LAK on r²SCAN geometries predicts that an O atom (bonded to 3 In and 1 Zn; 3.28 Å from the defect) at an O vacancy holding two H (charge +2; as one H on metal and a hydroxyl; the missing O was bonded to 1 Ga and 3 Zn; nearest metals Zn at 1.8 Å, Zn at 1.9 Å, Zn at 2.7 Å, Ga at 3.1 Å and In at 3.4 Å) in a-InGaZnO4 (remark: such values missed their lab check; a learned potential made the glass) has a ¹⁷O quadrupolar coupling constant C_Q of -3.20 MHz.